Relaxed structures from a DFT study of Sn on Zn's site at the threading mixed (a+c) dislocation in ZnO (P63mc)

They can include metastable forms and reference structures, such as a clean host or a free molecule. Learned potentials proposed many of the starting structures, and made any amorphous part.

The defect in the dipole's cell (O336SnZn335), relaxed in r2SCAN:
672
Lattice="19.4025 -19.5811 2.2742 19.1206 19.5811 -3.3933 0 0 10.4225" pbc="T T T"
O 21.902 9.299 -1.964
O 17.115 12.091 -2.015
O 23.558 12.128 -1.993
O 15.636 14.969 -1.963
O 20.355 12.101 -1.933
Zn 28.357 7.502 -1.765
O 18.912 14.909 -1.829
O 22.142 14.928 -1.823
Zn 13.826 10.255 -1.661
Zn 26.73 10.259 -1.612
O 17.665 17.721 -1.612
O 20.874 17.717 -1.61
Zn 15.483 13.05 -1.461
Zn 26.881 4.757 -1.353
Zn 25.154 7.493 -1.422
Zn 17.029 10.196 -1.429
Zn 23.515 10.264 -1.39
Zn 25.184 13.064 -1.407
Zn 18.693 7.41 -1.314
Zn 21.948 7.458 -1.281
Zn 20.281 10.225 -1.333
Zn 18.724 13.01 -1.304
Zn 21.964 13.042 -1.287
Zn 17.284 15.818 -1.185
Zn 20.511 4.663 -1.104
Zn 23.728 4.692 -1.14
Zn 20.528 15.825 -1.131
Zn 35.744 0.891 -0.975
Zn 28.892 2.127 -1.002
Zn 32.539 1.273 -0.914
Zn 25.733 1.946 -0.892
Zn 19.28 18.618 -0.893
Zn 19.354 1.9 -0.822
Zn 22.548 1.908 -0.826
O 32.957 4.832 -0.674
Zn 21.318 -0.89 -0.483
Zn 24.495 -0.872 -0.5
Zn 27.632 -0.768 -0.515
O 8.45 1.937 -0.521
O 11.652 1.88 -0.539
Zn 34.607 3.759 -0.429
O 7.215 4.7 -0.29
Zn 13.011 0.555 -0.224
O 31.709 -4.419 -0.135
Zn 26.553 -3.645 -0.146
O 10.549 4.615 -0.129
O 9.025 7.465 -0.083
Zn 3.645 0.915 0.026
Zn 6.845 0.93 0.007
Zn 10.027 0.874 -0.006
O 29.837 4.809 0.029
Zn 17.034 -3.747 0.148
Sn 30.001 -3.337 0.11
O 10.693 10.299 0.065
Zn 28.399 -6.453 0.187
Zn 5.581 3.729 0.242
O 12.306 7.369 0.167
O 28.249 7.554 0.202
Zn 8.831 3.708 0.303
O 13.956 4.391 0.348
O 13.873 10.279 0.333
Zn 31.584 4.184 0.406
Zn 7.359 6.532 0.435
O 26.656 10.306 0.356
Zn 31.638 -6.41 0.49
Zn 12.124 3.565 0.511
O 15.473 7.344 0.481
O 25.116 7.49 0.546
O 15.513 13.101 0.528
O 12.35 -4.726 0.641
O 26.852 4.711 0.614
Zn 10.593 6.456 0.603
Zn 29.923 6.679 0.628
O 17.059 10.22 0.559
O 20.281 10.241 0.647
O 23.481 10.287 0.584
O 25.121 13.121 0.567
Zn 15.583 -6.577 0.689
O 33.867 -1.745 0.67
O 18.719 7.397 0.672
O 21.947 7.446 0.695
O 18.726 13.053 0.679
O 21.934 13.084 0.69
O 10.746 -7.487 0.803
O 17.249 4.538 0.773
O 23.742 4.648 0.835
Zn 12.234 9.258 0.798
Zn 28.328 9.406 0.82
O 17.277 15.883 0.803
Zn 33.448 -3.648 0.929
O 30.74 -1.488 0.912
O 20.532 4.618 0.881
Zn 13.826 6.311 0.935
O 20.499 15.885 0.852
Zn 14.052 -3.919 1.045
O 35.733 0.991 1.009
O 29.026 1.959 0.979
Zn 13.826 12.158 0.969
O 32.472 1.198 1.076
O 25.81 1.859 1.092
Zn 26.769 6.607 1.091
Zn 15.409 9.244 1.07
Zn 25.12 9.359 1.13
O 19.23 18.686 1.085
O 7.593 -7.464 1.185
Zn 12.427 -6.587 1.223
O 9.298 -4.688 1.21
O 16.168 1.709 1.178
O 19.381 1.825 1.164
O 22.593 1.846 1.157
Zn 28.485 3.852 1.173
Zn 18.661 9.288 1.248
Zn 17.081 12.089 1.206
Zn 23.565 12.134 1.246
Zn 17.078 6.459 1.251
Zn 23.576 6.543 1.325
Zn 21.908 9.326 1.272
Zn 20.339 12.1 1.298
Zn 15.601 14.929 1.263
Zn 10.82 -9.337 1.404
Zn 35.51 -0.936 1.411
Zn 15.58 3.615 1.353
Zn 20.345 6.52 1.374
Zn 18.886 14.883 1.397
Zn 22.123 14.908 1.411
O 6.202 -4.633 1.467
O 11.327 -1.951 1.513
O 14.921 -1.387 1.547
O 21.351 -0.961 1.5
O 24.563 -0.946 1.479
O 27.768 -0.908 1.462
Zn 25.359 3.749 1.486
O 34.499 3.822 1.526
O 18.125 -1.025 1.557
Zn 32.435 -0.75 1.57
Zn 18.898 3.72 1.554
Zn 22.157 3.736 1.583
Zn 17.634 17.662 1.615
Zn 20.846 17.678 1.62
Zn 9.252 -6.572 1.704
O 4.961 -1.832 1.746
O 8.163 -1.823 1.653
O 12.968 0.581 1.732
Zn 10.949 -3.84 1.764
O 23.357 -3.746 1.789
O 26.616 -3.736 1.836
Zn 27.47 1.039 1.81
Zn 34.18 1.902 1.806
O 20.141 -3.758 1.864
Zn 17.825 0.901 1.925
Zn 20.999 0.946 1.9
Zn 24.217 0.964 1.872
Zn 30.779 1.85 1.876
O 20.131 -14.894 2.038
O 23.349 -14.887 1.957
O 21.908 -6.545 2.04
O 25.149 -6.532 2.027
O 3.664 0.961 2.007
O 6.872 0.983 1.986
O 10.045 0.95 1.966
O 21.897 -12.118 2.117
O 25.142 -12.105 2.085
O 23.569 -9.327 2.108
O 26.827 -9.317 2.148
O 16.972 -3.883 2.109
O 29.884 -3.764 2.115
Zn 7.824 -3.713 2.086
Zn 14.852 0.625 2.099
O 20.344 -9.343 2.215
O 18.701 -6.588 2.23
O 28.407 -6.516 2.165
Zn 4.631 -3.719 2.226
Zn 22.966 -1.847 2.218
Zn 26.167 -1.824 2.216
O 5.601 3.778 2.227
O 31.382 3.755 2.241
Zn 19.84 -18.697 2.343
O 16.981 -14.831 2.254
O 18.694 -12.094 2.293
Zn 19.769 -1.857 2.275
Zn 29.33 -1.728 2.329
Zn 13.046 -1.457 2.335
Zn 9.823 -0.975 2.341
O 8.871 3.776 2.293
Zn 16.586 -1.974 2.369
Zn 6.584 -0.921 2.425
O 7.378 6.573 2.418
Zn 21.763 -15.883 2.547
O 17.127 -9.32 2.489
O 31.685 -6.37 2.482
Zn 21.768 -4.645 2.532
Zn 24.972 -4.627 2.517
Zn 3.362 -0.937 2.474
O 12.206 3.668 2.514
O 15.51 -12.05 2.626
Zn 33.101 4.658 2.616
O 10.633 6.495 2.591
O 29.856 6.558 2.593
Zn 18.583 -15.908 2.673
Zn 23.531 -13.064 2.681
Zn 25.194 -10.248 2.741
Zn 23.535 -7.446 2.687
Zn 26.757 -7.439 2.74
O 15.494 -6.543 2.653
Zn 18.636 -4.69 2.71
Zn 28.183 -4.631 2.686
Zn 11.729 1.735 2.68
Zn 2.065 1.851 2.732
Zn 5.275 1.881 2.702
Zn 8.487 1.87 2.711
Zn 20.324 -13.082 2.78
Zn 21.982 -10.27 2.78
Zn 28.435 -10.244 2.843
Zn 20.354 -7.472 2.801
O 12.274 9.268 2.794
O 28.262 9.335 2.786
O 13.924 -9.3 2.911
Zn 30.024 -7.388 2.941
O 13.851 -3.664 2.9
O 33.417 -3.593 2.913
Zn 7.231 4.669 2.936
O 13.88 6.311 2.938
Zn 17.16 -13.041 3.035
Zn 18.786 -10.257 2.97
O 13.87 12.169 2.967
O 12.316 -12.039 3.121
Zn 17.173 -7.458 3.095
Zn 31.659 -4.495 3.12
O 28.378 3.71 3.141
Zn 10.53 4.571 3.082
O 26.705 6.525 3.06
Zn 9.001 7.457 3.137
O 15.45 9.23 3.066
O 25.083 9.318 3.099
O 12.335 -6.501 3.191
Zn 15.508 -4.654 3.2
O 17.115 6.42 3.24
O 18.68 9.27 3.231
O 21.901 9.299 3.247
O 17.109 12.098 3.197
O 23.557 12.128 3.218
Zn 15.608 -10.22 3.321
Zn 30.035 4.756 3.305
O 23.541 6.484 3.299
Zn 10.651 10.298 3.28
O 20.352 12.103 3.278
O 15.617 14.987 3.259
O 10.732 -9.273 3.372
O 35.445 -0.862 3.39
O 15.646 3.536 3.359
O 20.344 6.474 3.354
Zn 12.241 7.358 3.377
O 18.902 14.914 3.384
O 22.138 14.929 3.389
Zn 14.023 -12.927 3.486
O 32.352 -0.648 3.519
O 18.909 3.652 3.543
O 25.295 3.661 3.458
Zn 13.841 4.391 3.529
Zn 28.355 7.508 3.453
Zn 14.009 -7.456 3.559
O 22.127 3.662 3.564
Zn 13.823 10.258 3.552
Zn 26.728 10.261 3.6
O 17.652 17.725 3.599
O 20.869 17.717 3.601
O 9.164 -6.498 3.672
O 10.807 -3.704 3.727
Zn 15.414 7.337 3.694
Zn 15.473 13.06 3.748
Zn 12.411 -10.194 3.774
O 27.358 0.923 3.787
O 30.608 1.353 3.758
O 34.201 2.06 3.78
Zn 25.155 7.49 3.788
Zn 17.026 10.201 3.782
Zn 23.515 10.263 3.821
Zn 25.182 13.065 3.805
Zn 12.517 -4.667 3.892
Zn 33.808 -1.857 3.887
O 17.783 0.827 3.901
O 20.951 0.865 3.879
O 24.143 0.87 3.852
Zn 26.887 4.748 3.852
Zn 18.694 7.411 3.898
Zn 21.95 7.457 3.93
Zn 20.28 10.226 3.879
Zn 18.72 13.014 3.907
Zn 21.962 13.042 3.924
Zn 17.21 4.594 3.983
Zn 17.269 15.822 4.03
Zn 10.842 -7.438 4.05
O 7.733 -3.632 4.058
O 14.773 0.571 4.059
Zn 20.513 4.662 4.107
Zn 23.734 4.686 4.071
Zn 20.522 15.825 4.081
O 4.573 -3.654 4.203
O 22.915 -1.923 4.196
O 26.116 -1.917 4.192
O 29.29 -1.871 4.243
Zn 35.745 0.896 4.238
Zn 28.876 2.108 4.213
O 19.846 -18.638 4.326
O 16.588 -2.103 4.346
O 19.716 -1.936 4.253
O 12.959 -1.324 4.298
O 9.732 -0.882 4.327
Zn 32.555 1.218 4.275
Zn 25.737 1.929 4.321
Zn 19.272 18.619 4.316
Zn 7.63 -7.445 4.432
O 6.51 -0.845 4.405
Zn 16.151 1.847 4.389
Zn 19.354 1.9 4.389
Zn 22.55 1.903 4.385
O 21.764 -15.834 4.526
Zn 9.329 -4.714 4.458
O 21.711 -4.693 4.507
O 24.962 -4.666 4.5
O 3.306 -0.871 4.454
Zn 30.636 -0.514 4.514
O 18.555 -15.844 4.648
O 32.903 4.755 4.556
O 23.529 -13.026 4.659
O 25.199 -10.224 4.722
O 23.514 -7.454 4.664
O 26.786 -7.424 4.726
O 18.538 -4.757 4.677
Zn 6.195 -4.651 4.708
O 28.268 -4.613 4.667
Zn 21.32 -0.891 4.728
Zn 24.509 -0.885 4.707
Zn 27.643 -0.805 4.707
O 2.018 1.909 4.71
O 5.232 1.938 4.681
O 8.45 1.938 4.69
O 11.652 1.881 4.673
O 20.294 -13.045 4.754
O 21.953 -10.254 4.753
O 28.462 -10.223 4.832
O 20.289 -7.491 4.77
Zn 11.246 -2.074 4.755
Zn 14.889 -1.306 4.778
Zn 18.105 -0.914 4.78
Zn 34.586 3.72 4.79
O 18.722 -10.258 4.939
O 30.074 -7.376 4.939
Zn 8.125 -1.874 4.884
O 7.214 4.701 4.922
O 17.087 -13.024 5.002
Zn 23.327 -3.686 5.021
Zn 4.931 -1.867 4.978
Zn 13.01 0.555 4.987
Zn 18.265 -17.746 5.093
O 17.073 -7.507 5.062
O 31.703 -4.438 5.122
Zn 20.138 -3.68 5.098
Zn 26.563 -3.659 5.08
O 10.548 4.616 5.082
O 9.025 7.468 5.129
Zn 23.386 -14.919 5.192
O 15.347 -4.766 5.155
Zn 3.645 0.916 5.237
Zn 6.844 0.931 5.219
Zn 10.026 0.875 5.205
Zn 20.189 -14.937 5.278
Zn 25.149 -12.107 5.317
O 15.511 -10.268 5.286
Zn 23.575 -9.304 5.342
Zn 21.91 -6.497 5.276
Zn 25.128 -6.49 5.251
Zn 29.878 -3.615 5.25
O 29.888 4.774 5.261
O 10.692 10.305 5.277
O 13.895 -13.045 5.446
Zn 21.93 -12.125 5.356
Zn 26.811 -9.295 5.382
Zn 28.374 -6.463 5.403
Zn 17.032 -3.747 5.36
O 12.305 7.371 5.379
O 28.27 7.538 5.417
Zn 17.055 -14.918 5.497
Zn 18.751 -12.123 5.537
Zn 20.375 -9.326 5.457
O 13.899 -7.512 5.522
Zn 18.735 -6.538 5.477
Zn 5.58 3.73 5.454
Zn 8.829 3.709 5.515
O 13.872 10.282 5.547
O 13.956 4.392 5.559
Zn 7.358 6.533 5.647
O 26.663 10.3 5.568
O 12.322 -10.257 5.738
Zn 17.187 -9.34 5.737
Zn 31.631 -6.384 5.687
Zn 12.123 3.565 5.722
Zn 31.581 3.967 5.663
O 15.473 7.345 5.692
O 15.514 13.1 5.737
O 26.853 4.718 5.818
Zn 10.592 6.458 5.814
Zn 29.945 6.646 5.842
O 25.118 7.492 5.756
O 17.059 10.221 5.769
O 23.483 10.287 5.794
O 25.123 13.118 5.778
Zn 15.586 -12.123 5.885
Zn 15.581 -6.573 5.9
O 12.352 -4.723 5.853
O 33.823 -1.72 5.881
O 18.719 7.398 5.883
O 21.947 7.446 5.906
O 20.281 10.241 5.858
O 18.727 13.052 5.889
O 21.935 13.084 5.901
O 10.747 -7.486 6.014
O 17.248 4.538 5.984
O 23.74 4.651 6.044
Zn 12.233 9.261 6.008
Zn 28.334 9.394 6.029
O 17.276 15.882 6.018
Zn 33.368 -3.647 6.084
O 20.531 4.618 6.092
Zn 13.825 6.312 6.145
O 20.499 15.884 6.063
Zn 14.011 -9.347 6.158
O 35.747 1.002 6.223
O 32.568 1.362 6.235
O 28.967 1.988 6.176
Zn 13.823 12.166 6.174
Zn 14.052 -3.91 6.259
O 25.785 1.868 6.301
Zn 26.772 6.611 6.3
Zn 15.409 9.245 6.28
Zn 25.122 9.36 6.341
O 19.236 18.686 6.294
Zn 12.427 -12.094 6.362
O 7.592 -7.463 6.397
Zn 12.427 -6.585 6.435
O 9.298 -4.688 6.421
O 16.166 1.708 6.39
O 19.376 1.824 6.375
O 22.582 1.847 6.368
Zn 28.485 3.864 6.388
Zn 17.081 12.09 6.416
O 30.613 -0.524 6.451
Zn 17.078 6.46 6.462
Zn 23.577 6.546 6.536
Zn 18.661 9.289 6.458
Zn 21.909 9.327 6.483
Zn 20.34 12.1 6.509
Zn 23.565 12.134 6.458
Zn 15.586 14.934 6.455
Zn 10.822 -9.335 6.617
Zn 35.498 -0.928 6.616
Zn 15.579 3.615 6.564
Zn 20.345 6.521 6.585
Zn 18.885 14.882 6.607
Zn 22.123 14.907 6.622
O 6.2 -4.633 6.679
O 11.325 -1.95 6.724
O 21.34 -0.963 6.71
O 24.54 -0.949 6.688
O 27.669 -0.886 6.662
Zn 25.36 3.757 6.695
O 34.523 3.867 6.745
O 14.917 -1.393 6.757
O 18.12 -1.027 6.769
Zn 32.506 -0.631 6.795
Zn 18.897 3.72 6.764
Zn 22.156 3.738 6.794
Zn 17.643 17.661 6.825
Zn 20.849 17.677 6.83
Zn 9.252 -6.571 6.915
O 8.162 -1.823 6.864
O 12.967 0.581 6.943
Zn 10.948 -3.84 6.975
O 23.357 -3.749 7.006
O 4.959 -1.832 6.957
Zn 27.443 1.045 7.019
Zn 30.704 1.539 7.021
O 18.219 -17.674 7.069
O 20.139 -3.762 7.076
O 26.626 -3.729 7.076
Zn 17.822 0.9 7.136
Zn 20.993 0.945 7.112
Zn 24.204 0.961 7.08
Zn 34.228 1.953 7.054
O 23.347 -14.885 7.17
O 25.149 -6.533 7.233
O 3.666 0.961 7.218
O 6.872 0.983 7.197
O 10.044 0.951 7.177
O 20.123 -14.895 7.25
O 21.893 -12.119 7.328
O 25.142 -12.099 7.298
O 23.568 -9.327 7.319
O 21.906 -6.55 7.252
O 16.97 -3.887 7.321
Zn 7.823 -3.713 7.297
O 29.959 -3.643 7.266
Zn 29.345 -1.724 7.265
Zn 14.851 0.623 7.311
O 20.338 -9.349 7.426
O 26.832 -9.3 7.368
O 18.696 -6.595 7.443
O 28.422 -6.463 7.399
Zn 4.628 -3.719 7.438
Zn 22.951 -1.851 7.429
Zn 26.139 -1.827 7.443
O 5.604 3.779 7.438
O 16.953 -14.85 7.462
O 18.68 -12.104 7.504
Zn 19.762 -1.862 7.486
Zn 13.042 -1.454 7.547
O 31.383 3.675 7.519
O 8.871 3.777 7.504
Zn 19.84 -18.696 7.554
Zn 16.582 -1.977 7.582
Zn 9.821 -0.974 7.552
Zn 6.582 -0.92 7.636
O 7.38 6.576 7.629
O 17.116 -9.334 7.703
O 31.686 -6.367 7.691
Zn 21.767 -4.649 7.743
Zn 24.981 -4.631 7.719
Zn 3.359 -0.937 7.685
O 12.205 3.668 7.725
Zn 21.759 -15.881 7.757
O 15.483 -12.082 7.847
Zn 28.282 -4.544 7.83
Zn 33.062 4.66 7.8
O 10.632 6.497 7.802
O 29.857 6.547 7.809
Zn 18.573 -15.907 7.882
Zn 23.53 -13.061 7.892
Zn 23.537 -7.446 7.897
Zn 26.772 -7.411 7.944
O 15.493 -6.549 7.864
Zn 18.634 -4.696 7.921
Zn 11.729 1.736 7.892
Zn 2.069 1.852 7.944
Zn 5.276 1.881 7.913
Zn 8.487 1.871 7.922
Zn 20.319 -13.082 7.991
Zn 21.98 -10.271 7.99
Zn 25.198 -10.24 7.952
Zn 20.351 -7.478 8.011
O 12.275 9.269 8.004
O 28.263 9.332 7.996
Zn 28.436 -10.241 8.055
O 13.922 -9.307 8.123
Zn 30.031 -7.381 8.141
O 13.852 -3.668 8.116
O 33.415 -3.588 8.096
Zn 7.232 4.672 8.147
O 13.88 6.311 8.149
Zn 17.146 -13.058 8.244
Zn 18.779 -10.266 8.18
Zn 31.632 -4.453 8.169
O 13.874 12.171 8.177
O 12.315 -12.048 8.326
Zn 17.168 -7.471 8.306
Zn 10.53 4.573 8.293
O 26.701 6.529 8.269
Zn 9.001 7.462 8.348
O 15.451 9.228 8.276
O 25.083 9.32 8.311
O 12.336 -6.505 8.403
Zn 15.507 -4.661 8.412
O 28.358 3.711 8.359
O 18.682 9.268 8.442
Zn 15.596 -10.246 8.531
Zn 30.036 4.722 8.479
O 17.114 6.419 8.451
O 23.539 6.488 8.51
Zn 10.653 10.298 8.493
O 10.736 -9.278 8.584
O 35.463 -0.862 8.591
O 15.645 3.536 8.57
O 20.344 6.474 8.564
Zn 12.241 7.358 8.587
Zn 13.991 -12.995 8.691
O 25.288 3.671 8.669
Zn 13.841 4.391 8.741
Zn 14.008 -7.463 8.771
O 32.445 -0.595 8.75
O 18.908 3.652 8.754
O 22.124 3.665 8.775
O 9.166 -6.501 8.883
O 10.807 -3.706 8.938
Zn 15.414 7.336 8.905
Zn 12.412 -10.208 8.987
O 27.361 0.955 9.01
O 30.607 1.338 9.001
O 34.202 2.083 9.036
Zn 12.515 -4.671 9.102
Zn 33.833 -1.873 9.099
O 17.784 0.827 9.113
O 20.952 0.866 9.092
O 24.144 0.879 9.063
Zn 17.209 4.593 9.194
Zn 10.843 -7.443 9.261
O 7.734 -3.633 9.269
O 29.206 -1.82 9.256
O 14.774 0.569 9.27
O 4.574 -3.656 9.414
O 22.914 -1.922 9.409
O 26.111 -1.898 9.427
O 19.852 -18.639 9.536
O 19.716 -1.936 9.464
O 12.959 -1.325 9.51
O 9.732 -0.883 9.538
Zn 7.633 -7.45 9.643
O 16.588 -2.104 9.558
O 6.511 -0.846 9.616
Zn 30.647 -0.528 9.563
Zn 16.15 1.847 9.6
O 21.769 -15.833 9.736
Zn 9.33 -4.716 9.669
O 21.717 -4.692 9.718
O 24.977 -4.665 9.706
O 3.308 -0.872 9.664
O 18.563 -15.838 9.857
O 23.534 -13.022 9.87
O 25.207 -10.213 9.932
O 23.522 -7.449 9.875
O 26.807 -7.391 9.934
O 18.542 -4.756 9.888
Zn 6.196 -4.653 9.919
O 28.392 -4.52 9.904
O 2.018 1.908 9.922
O 5.232 1.936 9.892
O 20.3 -13.041 9.965
O 21.958 -10.25 9.964
O 28.464 -10.217 10.043
O 20.294 -7.488 9.98
Zn 11.246 -2.076 9.966
Zn 14.889 -1.308 9.991
Zn 18.105 -0.914 9.992
O 18.728 -10.251 10.149
O 30.086 -7.371 10.144
Zn 8.126 -1.876 10.095
O 17.098 -13.006 10.209
Zn 23.334 -3.686 10.228
Zn 4.932 -1.869 10.188
Zn 18.279 -17.74 10.305
O 17.076 -7.505 10.272
Zn 20.141 -3.68 10.308
Zn 23.39 -14.916 10.402
O 15.35 -4.769 10.367
Zn 20.197 -14.933 10.489
Zn 25.153 -12.098 10.527
O 15.513 -10.262 10.496
Zn 21.915 -6.496 10.487
Zn 25.132 -6.487 10.469
Zn 21.935 -12.122 10.567
Zn 23.578 -9.301 10.553
Zn 26.817 -9.276 10.586
Zn 17.077 -14.895 10.712
O 13.892 -13.035 10.653
Zn 18.76 -12.113 10.748
Zn 20.38 -9.321 10.668
O 13.9 -7.513 10.735
Zn 18.738 -6.537 10.687
Zn 17.189 -9.339 10.945
O 12.322 -10.26 10.952
Zn 15.583 -12.122 11.084
Zn 14.011 -9.35 11.368
Zn 12.424 -12.1 11.576
O 18.217 -17.672 12.282
